WZrSiGe (Pmm2) | DFT (r2SCAN) | mean density of states in a window of roughly ±0.2 eV centred on E_F 0.475 states/eV per atom